Computed values

Task: estimate the r2SCAN result for Ge1 N2 Si1 V4 [P-6m2].
Answer: volume 11.6 Å3/atom

Task: estimate the r2SCAN result for Au1 Sc1 Se3 Sr1 [Cmcm].
Answer: gold 5d occupation number per atom 9.6, normalized first moment of the occupied Au 5d projected density of states about the VBM -4.17 eV, scandium 3d occupation number per atom 1.6, selenium 4p occupation number per atom 4.9 and normalized first moment of the occupied Se 4p projected density of states about the VBM -2.90 eV

Q: What does r2SCAN give for MgAl2O4 spinel [Fd-3m]?
A: The aluminum 3p occupation number per atom is 0.7, the normalized first moment of the occupied Al 3p projected density of states about the VBM is -3.12 eV, the oxygen 2p occupation number per atom is 5.3 and the normalized first moment of the occupied O 2p projected density of states about the VBM is -2.04 eV.

Q: What does r2SCAN+rVV10 shifted to the HSE06 gap give for Al2 Mg1 Te4 [R-3m]?
A: The static refractive index n(0) is 2.66, the high-frequency relative permittivity is 7.09, the n(589 nm) is 2.90, the optical anisotropy Δn in the long-wavelength limit is 0.142, the birefringence at 589 nm is 0.245 and the optical absorption edge at 1 μm⁻¹ (direct transitions only) is 1.82 eV.

Q: What does r2SCAN give for As1 C2 Si1 Ta4 [P-6m2]?
A: The electronic density of states at the Fermi level N(EF) is 0.23 per eV per atom.

Q: What does r2SCAN give for Fe9 Ge2 Zn1 [I4/mmm]?
A: The volume scaling exponent of the magnetic moment is 0.75 and the bulk modulus (K) is 155 GPa.

Task: estimate the r2SCAN+U+rVV10 shifted to the HSE06 gap result for rhombohedral CrCl3 [R-3].
Answer: static refractive index n(0) 1.99, high-frequency relative permittivity 3.98, n(589 nm) 2.06, optical anisotropy Δn in the long-wavelength limit 0.076, birefringence at 589 nm 0.089 and Abbe coefficient 20
In the lab, CrCl3 (phase not stated) shows a refractive index of 2 (at 589 nm).

Q: What does r2SCAN give for Ga2 Pd1 Rh1 Sr1 [P4/nmm]?
A: The C11 is 128 GPa, the C12 is 66.7 GPa, the C13 is 93.1 GPa, the C33 is 126 GPa, the C44 is 31.6 GPa and the C66 is 6.2 GPa.

Q: What does r2SCAN give for Fe1 Rh2 Ti3 [Cmmm]?
A: The mean interband ε″ (800–2500 nm) is 34.

Q: What does r2SCAN give for Co1 Ga1 Zr3 [C2/m]?
A: The E_form is -0.30 eV/atom.

Q: What does r2SCAN give for K3 Li1 O6 Pb2 [C2/m]?
A: The potassium 3p occupation number per atom is 5.9, the normalized first moment of the occupied K 3p projected density of states about the VBM is -11.91 eV, the lead 6s occupation number per atom is 1.0, the normalized first moment of the occupied Pb 6s projected density of states about the VBM is -6.15 eV, the lead 6p occupation number per atom is 0.9 and the normalized first moment of the occupied Pb 6p projected density of states about the VBM is -2.48 eV.

Q: What does r2SCAN give for Co1 Mn1 V2 [P4/mmm]?
A: The magnetisation μ0M is 0.47 T and the spin polarization at EF is 50 %.

Q: What does r2SCAN give for Mn3 Pt12 Sb1 [P4/mmm]?
A: The avg. Bader vol. (Mn) is 9.6 Å3, the avg. Bader vol. (Pt) is 16.9 Å3 and the avg. Bader vol. (Sb) is 14.9 Å3.

Task: estimate the HSE06 result for Y3SbTe2 [P-3m1].
Answer: theoretical band gap including spin-orbit coupling 0.00 eV

Task: estimate the r2SCAN result for Au2 Pd3 Y1 [Cmmm].
Answer: C11 188 GPa, C12 119 GPa, C13 122 GPa, C22 196 GPa, C23 117 GPa and C33 189 GPa

Task: estimate the r2SCAN result for Au4 P10 Pb1 [R3m].
Answer: E_form -0.14 eV/atom

Task: estimate the r2SCAN result for SrCrTeO6 [P-31c].
Answer: electron effective mass mn* (density of states) 19 m0, effective DOS Nc (T = 300 K) 2.1e+21 per cm³, CB1–CB2 separation within the CBM spin channel 0.00 eV, hole effective mass 12 m0, hole DOS mass mdh 9.6 m0 and valence band effective density of states Nv at 300 K 7.5e+20 per cm³

Q: What does r2SCAN+rVV10 give for Au5 Bi6 [C2/m]?
A: The spectral width of the indefinite-permittivity range is 0.00 eV and the mean interband ε″ (800–2500 nm) is 74.

Task: estimate the r2SCAN+rVV10 result for Br5 In1 Na2 Pb1 [Cmc2₁].
Answer: E_form -1.24 eV/atom

Q: What does r2SCAN+rVV10 give for Ba1 Br6 Cs2 Sr1 [P2₁/c]?
A: The minimum Sr–Br interatomic distance is 3.01 Å, the minimum Ba–Br interatomic distance is 3.16 Å and the minimum Cs–Br interatomic distance is 3.60 Å.

Q: What does r2SCAN+rVV10 give for Au3 Ba3 P2 [Cmcm]?
A: The ε1 at 633 nm is 12 and the imaginary part of the dielectric constant at a wavelength of 633 nm is 13.

Q: What does r2SCAN+rVV10 give for S1 Sn2 Te1 [Pmc2₁]?
A: The ΔE(VB1–VB2) is 0.60 eV.

Task: estimate the r2SCAN+rVV10 result for C₈H₂₀I₄N₂Pb [P2₁/c].
Answer: Bader partial charge averaged over N sites -1.12 e, Bader partial charge averaged over H sites 0.15 e, Bader partial charge averaged over Pb sites 1.00 e, Bader partial charge averaged over C sites 0.09 e and Bader partial charge averaged over I sites -0.61 e

Q: What does r2SCAN+rVV10 give for Ge1 In1 Te3 [P2₁/m]?
A: The E_form is -0.16 eV/atom.